Computed values

## diamond cubic Si (Fd-3m), Pt on Si's site next to interstitial C, charge -1, spin 1/2, about Cs symmetry, nucleus: Si with 4 Si at 2.30 to 2.36 Å, 3.36 Å from the atom with the most spin, mean of 2 alike
DD-PBE0 on HSE06 geometries results
remark: the isotropic part lacks core polarization
²⁹Si a_iso: -23.5 MHz
anisotropic HF interaction constant b for ²⁹Si (defined by A∥ = a + 2b): -3.44 MHz